Nb11W (Immm) was studied in r2SCAN, where its ΔH<sub>f</sub> equals -0.01 eV per atom. ScZnIn (P63/mmc) was studied in r2SCAN, where its ΔH<sub>f</sub> equals -0.44 eV per atom. TlCm5Se8 (I-4) was studied in r²SCAN+rVV10, where its ΔH<sub>f</sub> equals -1.88 eV per atom. Within r²SCAN+rVV10, hexagonal Sr<sub>5</sub>Sb<sub>3</sub> (P6<sub>3</sub>/mcm, hexagonal) is found to have a ΔH<sub>f</sub> of -1.22 eV per atom. Sc6GaSe3S2 (C2/m) was studied in r2SCAN, where its ΔH<sub>f</sub> equals -1.73 eV per atom. Within r²SCAN+U, tetragonal Mn<sub>2</sub>PbF<sub>8</sub> (I-42m, tetragonal) is found to have a ΔH<sub>f</sub> of -2.74 eV per atom. monoclinic Al<sub>2</sub>WTa (Pm, monoclinic) was studied in r2SCAN, where its ΔH<sub>f</sub> equals -0.18 eV per atom. orthorhombic Al<sub>3</sub>Au<sub>2</sub>Ca<sub>3</sub> (Pnma, orthorhombic) was studied in r2SCAN, where its ΔH<sub>f</sub> equals -0.57 eV per atom. rhombohedral HfIn<sub>3</sub>Y<sub>3</sub>Te<sub>8</sub> (R-3m, rhombohedral) was studied in r²SCAN+rVV10, where its ΔH<sub>f</sub> equals -1.09 eV per atom. Within r2SCAN, orthorhombic VBa<sub>2</sub>N<sub>3</sub> (Cmce, orthorhombic) is found to have a ΔH<sub>f</sub> of -1.30 eV per atom. Fr2Li2P2Se6 (C2/m) was studied in r²SCAN+rVV10, where its ΔH<sub>f</sub> equals -0.89 eV per atom. rhombohedral Co<sub>8</sub>Zr<sub>3</sub>Sc (R3m, rhombohedral) was studied in r2SCAN, where its ΔH<sub>f</sub> equals -0.23 eV per atom.